Calculated properties

Task: estimate the DFT (r2SCAN) result for an interstitial molybdenum atom (Mo<sub>i</sub>) in ordered In<sub>0.25</sub>Al<sub>0.75</sub>As (space group No. 215) (alloy with ordered site occupancies).
Answer: distance from the Mo atom to its nearest neighbour, Al (charge +3) 2.70 Å, distance from the Mo atom to its nearest neighbour, Al (charge +2) 2.59 Å, distance from the Mo atom to its nearest neighbour, Al (charge +1) 2.57 Å and distance from the Mo atom to its nearest neighbour, Al (charge 0) 2.55 Å